Simulation summary

## YPu₂F₈ in C2/m
r²SCAN+U results
shortest Y–F bond length: 2.15 Å
shortest Pu–F bond length: 2.35 Å

## La₃FeO₆ in Cmc2₁
r²SCAN+U results
EFG Vzz (Fe): -4.37 ×10²¹ V/m²
asymmetry parameter of the electric field gradient at Fe: 0.53

## AgInCl4 in P-42c
r²SCAN+rVV10 results
shortest In–Cl bond length: 2.38 Å
shortest Ag–Cl bond length: 2.56 Å

## V₃Mn in R3̄m
r²SCAN results
cell volume per atom: 13 Å³ per atom

## YbSn in P4/mmm
r²SCAN results
shear modulus μ: 29.7 GPa
Young's modulus: 74.7 GPa
negative ratio of transverse to axial strain: 0.26
D_calc: 9.18 g/cc
bulk modulus of elasticity: 50.8 GPa
universal elastic anisotropy index: 0.09

## LaCeF6 in Amm2
r²SCAN+U shifted to the HSE06 gap results
refractive index extrapolated to infinite wavelength: 1.59
electronic dielectric constant: 2.53
index of refraction n for 589 nm light: 1.60
long-wavelength Δn: 0.012
Δn(589 nm): 0.012
Abbe no.: 99

## AgSnSeS in P4mm, 119Sn Mössbauer effect
r²SCAN+rVV10 results
Sn isomer shift δ (vs. CaSnO₃ or SnO₂): 2.57 mm/s
electric quadrupole splitting at the tin nucleus: 1.07 mm/s
EFG Vzz (Sn): -12.9 ×10²¹ V/m²
asymmetry parameter of the electric field gradient at Sn: 0.00

## MgFeCr₄O₈ in Cm
r²SCAN+U results
shear modulus μ: 72.0 GPa
Young's modulus: 192 GPa
negative ratio of transverse to axial strain: 0.33
D_calc: 4.71 g/cc
bulk modulus of elasticity: 190 GPa
universal elastic anisotropy index: 0.57